Task: estimate the RPBE result for SiCO4 (space group C2221).
Answer: electron effective mass m* 0.80 m_e

Q: What does PET-OMat-S (machine-learned potential) give for Al_{Mo} in ordered W0.5Mo0.5Te2 (space group P-6m2) (1 in 4) (remark: doubtful: it includes the strain energy of another functional's geometry)?
A: The substitution energy E_sub is 1.89 eV.